First-principles data

Crystal & Symmetry & System & Theory & Remark & Result \\
\hline
Ba2BiTaO6 & C2/m & -0.75% uniaxial strain along [001] & r2SCAN & - & cell volume per atom 15.8 A^3/atom \\
NbSBr2 & C2 & - & r2SCAN+D3(BJ) & doubtful & hole effective mass (harmonic mean over directions) 7.323 m₀ \\
RbPH & P1 & in the CsPH lattice & PBEsol & - & elastic Debye temperature θD 145.7 K \\
CdNiC2O6 & R-3 & - & SevenNet-0 (machine-learned potential) & - & B0 100 GPa \\
Sr2AgHgBi2 & P3m1 & (0001) in-plane biaxial strain of +1.5% & LDA & - & mean density of states in a window of roughly ±0.4 eV centred on EF 0.286 states/eV per atom \\
HfSn3S6Se2 & C2 & - & PBEsol & doubtful: the gap is so narrow that the bands may be inverted & hole effective mass (harmonic mean over directions) 0.513 m₀ \\
Xe & Fmmm & - & DD-r2SCANH & - & optical constant k at λ = 589 nm 0.000 \\
RbMgCuTe2 & I-4m2 & - & PBEsol & - & conduction-band effective mass 0.16 m₀ \\
Ni2FeTaO6 & R3 & - & PBEsol+SOC & - & calculated band gap Eg 0.46 eV \\
RbRhS2 & R3m & - & PET-OMAD-S (machine-learned potential) & - & ΔHf -0.79 eV/atom \\
LaSc3As4Se4 & Pm & - & MACE-MPA-0 (machine-learned potential) & - & B0 67 GPa \\
LaNbS4 & I41/a & - & SevenNet-0 (machine-learned potential) & - & ΔHf -1.37 eV/atom \\
FrK2NbO4 & I-42m & - & PBEsol & - & calculated smallest direct gap 3.689 eV \\
ZnAl4Sb4Te & R3m & - & PET-OMAD-S (machine-learned potential) & - & GH 27.94 GPa; Hill-averaged Young's modulus 69.93 GPa; elastic tensor component C11 89.05 GPa; elastic tensor component C12 28.23 GPa; elastic tensor component C13 22.62 GPa; elastic tensor component C33 96.92 GPa \\
MnPd4CuGa2 & P4/mmm & at 3 GPa & PBEsol & - & a-axis lattice constant 4.399 angstrom; c-axis length 5.629 angstrom; density 10.42 g/cm^3; mean NN distance 2.611 angstrom; smallest first-neighbour distance of manganese 2.613 angstrom; d_max from Mn to its first coordination shell 3.111 angstrom \\
Ti3Co2Cu3 & P-62m & - & MACE-MPA-0 (machine-learned potential) & - & cell volume per atom 13.6 A^3/atom \\
LaRuZn4 & F-43m & - & PET-OMAD-S (machine-learned potential) & - & longitudinal acoustic velocity (polycrystalline average) 4.080 km s⁻¹; aggregate shear-wave velocity VS 1.750 km s⁻¹; elastic Debye temperature θD 232.7 K \\
CClN & Pmmn & at 1.5 GPa & rVV10 & doubtful & hole effective mass (harmonic mean over directions) 2.372 m₀ \\
BaLa2Nb2O9 & I4/mmm & uniaxial strain ε = -1% along [100] & HSE06 & - & c-axis length 25.24 angstrom; density 6.275 g/cm^3; mean NN distance 2.111 angstrom; smallest first-neighbour distance of oxygen 1.828 angstrom; d_max from O to its first coordination shell 2.348 angstrom; average lateral strain 0.331 % \\
HfSb & R3m & - & SCAN & doubtful: it includes the strain energy of another functional's geometry & relative energy E_rel (reference: P63/mmc structure) 51.60 meV atom⁻¹ \\
In2AlSe4 & I-4 & (001) in-plane biaxial strain of -0.75% & r2SCAN & - & a-axis lattice constant 6.090 angstrom; c-axis length 11.04 angstrom; density 4.645 g/cm^3; mean NN distance 2.488 angstrom; smallest first-neighbour distance of indium 2.609 angstrom; d_max from In to its first coordination shell 2.820 angstrom \\
Ir3Pd & Pmmn & - & HSE06 & - & cell volume per atom 14.2 A^3/atom \\
ZrIrGa5 & P4/mmm & (001) in-plane biaxial strain of -2% & r2SCAN & - & a-axis lattice constant 4.137 angstrom; c-axis length 6.801 angstrom; density 9.014 g/cm^3; mean NN distance 2.608 angstrom; smallest first-neighbour distance of iridium 2.503 angstrom; d_max from Ir to its first coordination shell 2.503 angstrom \\
Al2TeO6 & P-31m & (11-20) in-plane biaxial strain of -3% & HLE16 & - & hole effective mass (harmonic mean over directions) 1.107 m₀ \\